r²SCAN predicts that CaTiIr2 (space group P4/mmm) has an absorptive part of the interband relative permittivity at 0.5 eV of 29, an absorptive part of the interband relative permittivity at 0.75 eV of 21, an absorptive part of the interband relative permittivity at 1 eV of 20, an absorptive part of the interband relative permittivity at 1.25 eV of 21, an absorptive part of the interband relative permittivity at 1.5 eV of 28 and an absorptive part of the interband relative permittivity at 2 eV of 16.
r²SCAN predicts that ScCu3 (space group Pm-3n) has an enthalpy of formation of -0.19 eV per atom.